Calculated properties

Calculations on ScNi2Si2 (I4/mmm, No. 139) with r²SCAN yield a C_abs/V of a small sphere in water (400–700 nm) of 20 μm²/μm³ and a C_abs/V of a small sphere in water (700–1350 nm) of 6.6 μm²/μm³. With r²SCAN, we obtain for ZrNiIr (P63/mmc, No. 194) a C_abs/V of a small sphere in water (400–700 nm) of 11 μm²/μm³ and a C_abs/V of a small sphere in water (700–1350 nm) of 5.1 μm²/μm³. Calculations on Sr5MgZn4 (P4/mmm) with r²SCAN yield a C_abs/V of a small sphere in water (400–700 nm) of 38 μm²/μm³ and a C_abs/V of a small sphere in water (700–1350 nm) of 7.5 μm²/μm³. With r²SCAN, we obtain for FeNi4Rh (P6/mmm, No. 191) a C_abs/V of a small sphere in water (400–700 nm) of 11 μm²/μm³ and a C_abs/V of a small sphere in water (700–1350 nm) of 3.0 μm²/μm³. With r²SCAN, we obtain for RuPtGa2 (P4/mmm, No. 123) a C_abs/V of a small sphere in water (400–700 nm) of 16 μm²/μm³ and a C_abs/V of a small sphere in water (700–1350 nm) of 6.7 μm²/μm³. Calculations on Ta10Ge7 (P-31m, No. 162) with r²SCAN yield a C_abs/V of a small sphere in water (400–700 nm) of 14 μm²/μm³ and a C_abs/V of a small sphere in water (700–1350 nm) of 4.1 μm²/μm³. Calculations on Sc5ZrPt4 (P4/mmm) with r²SCAN yield a C_abs/V of a small sphere in water (400–700 nm) of 31 μm²/μm³ and a C_abs/V of a small sphere in water (700–1350 nm) of 4.8 μm²/μm³. Calculations on BaLa2Te3 (P-3m1, No. 164) with r2SCAN+rVV10 yield a C_abs/V of a small sphere in water (400–700 nm) of 11 μm²/μm³ and a C_abs/V of a small sphere in water (700–1350 nm) of 23 μm²/μm³. With r²SCAN, we obtain for MgPt2 (Pnma, No. 62) a C_abs/V of a small sphere in water (400–700 nm) of 15 μm²/μm³ and a C_abs/V of a small sphere in water (700–1350 nm) of 3.5 μm²/μm³. With r²SCAN, we obtain for LaCoNiAs2 (P4/nmm, No. 129) a C_abs/V of a small sphere in water (400–700 nm) of 15 μm²/μm³ and a C_abs/V of a small sphere in water (700–1350 nm) of 7.7 μm²/μm³. With r2SCAN+rVV10, we obtain for Sn4As3Se (C2/m, No. 12) a C_abs/V of a small sphere in water (400–700 nm) of 8.2 μm²/μm³ and a C_abs/V of a small sphere in water (700–1350 nm) of 5.5 μm²/μm³. Calculations on YNi2Rh3 (P6/mmm) with r²SCAN yield a C_abs/V of a small sphere in water (400–700 nm) of 12 μm²/μm³ and a C_abs/V of a small sphere in water (700–1350 nm) of 3.3 μm²/μm³. Calculations on LaPdGe (P-6m2, No. 187) with r²SCAN yield a C_abs/V of a small sphere in water (400–700 nm) of 18 μm²/μm³ and a C_abs/V of a small sphere in water (700–1350 nm) of 7.3 μm²/μm³. Calculations on Pd3Te8 (R-3) with r2SCAN+rVV10 yield a C_abs/V of a small sphere in water (400–700 nm) of 15 μm²/μm³ and a C_abs/V of a small sphere in water (700–1350 nm) of 4.9 μm²/μm³. Calculations on V2Ni9Cu (P4/mmm) with r²SCAN yield a C_abs/V of a small sphere in water (400–700 nm) of 8.9 μm²/μm³ and a C_abs/V of a small sphere in water (700–1350 nm) of 2.3 μm²/μm³. Calculations on TaPd2Se3 (P21/m, No. 11) with r2SCAN+rVV10 yield a C_abs/V of a small sphere in water (400–700 nm) of 11 μm²/μm³ and a C_abs/V of a small sphere in water (700–1350 nm) of 6.0 μm²/μm³. With r²SCAN, we obtain for YPd7Ge2 (I4/mmm) a C_abs/V of a small sphere in water (400–700 nm) of 14 μm²/μm³ and a C_abs/V of a small sphere in water (700–1350 nm) of 6.1 μm²/μm³. Calculations on Rh18Zn11B8 (P4/mbm, No. 127) with r²SCAN yield a C_abs/V of a small sphere in water (400–700 nm) of 18 μm²/μm³ and a C_abs/V of a small sphere in water (700–1350 nm) of 6.2 μm²/μm³. Calculations on Fe4Rh2GaSi (P-4m2, No. 115) with r²SCAN yield a C_abs/V of a small sphere in water (400–700 nm) of 14 μm²/μm³ and a C_abs/V of a small sphere in water (700–1350 nm) of 4.9 μm²/μm³. With r²SCAN, we obtain for ScZr2Al (I4/mmm, No. 139) a C_abs/V of a small sphere in water (400–700 nm) of 14 μm²/μm³ and a C_abs/V of a small sphere in water (700–1350 nm) of 4.4 μm²/μm³. Calculations on Y4AsPS2 (P2/m, No. 10) with r²SCAN yield a C_abs/V of a small sphere in water (400–700 nm) of 8.6 μm²/μm³ and a C_abs/V of a small sphere in water (700–1350 nm) of 31 μm²/μm³. Calculations on La2RhAg (R3m) with r²SCAN yield a C_abs/V of a small sphere in water (400–700 nm) of 17 μm²/μm³ and a C_abs/V of a small sphere in water (700–1350 nm) of 6.4 μm²/μm³. Calculations on Zr6CoPd2 (P-62m, No. 189) with r²SCAN yield a C_abs/V of a small sphere in water (400–700 nm) of 15 μm²/μm³ and a C_abs/V of a small sphere in water (700–1350 nm) of 4.4 μm²/μm³. With r²SCAN, we obtain for SrCuSi3 (I4mm, No. 107) a C_abs/V of a small sphere in water (400–700 nm) of 10 μm²/μm³ and a C_abs/V of a small sphere in water (700–1350 nm) of 4.6 μm²/μm³. With r²SCAN, we obtain for Ca2NiZn3Ga4 (P-4m2) a C_abs/V of a small sphere in water (400–700 nm) of 19 μm²/μm³ and a C_abs/V of a small sphere in water (700–1350 nm) of 5.1 μm²/μm³. With r²SCAN, we obtain for LaAg5Al7 (Imm2, No. 44) a C_abs/V of a small sphere in water (400–700 nm) of 11 μm²/μm³ and a C_abs/V of a small sphere in water (700–1350 nm) of 4.0 μm²/μm³. With r²SCAN, we obtain for Hf8RhCu3 (P4/mmm, No. 123) a C_abs/V of a small sphere in water (400–700 nm) of 13 μm²/μm³ and a C_abs/V of a small sphere in water (700–1350 nm) of 5.4 μm²/μm³. Calculations on ScCoB (Pnma, No. 62) with r²SCAN yield a C_abs/V of a small sphere in water (400–700 nm) of 15 μm²/μm³ and a C_abs/V of a small sphere in water (700–1350 nm) of 4.6 μm²/μm³. Calculations on Sc3IrIn2 (Cmmm) with r²SCAN yield a C_abs/V of a small sphere in water (400–700 nm) of 14 μm²/μm³ and a C_abs/V of a small sphere in water (700–1350 nm) of 5.8 μm²/μm³. With r²SCAN, we obtain for ScNi4Cu2 (I4/mmm, No. 139) a C_abs/V of a small sphere in water (400–700 nm) of 15 μm²/μm³ and a C_abs/V of a small sphere in water (700–1350 nm) of 3.9 μm²/μm³. With r²SCAN, we obtain for LaPd2Bi (Pmmn, No. 59) a C_abs/V of a small sphere in water (400–700 nm) of 17 μm²/μm³ and a C_abs/V of a small sphere in water (700–1350 nm) of 5.5 μm²/μm³. With r²SCAN, we obtain for Sc2Hf5Zr4 (C2/m, No. 12) a C_abs/V of a small sphere in water (400–700 nm) of 18 μm²/μm³ and a C_abs/V of a small sphere in water (700–1350 nm) of 5.0 μm²/μm³.